DFT results

With r2SCAN, we obtain for InGaNAs (space group Pm) (remark: doubtful: it includes the strain energy of another functional's geometry) a formation energy from the elements of -0.15 eV/atom.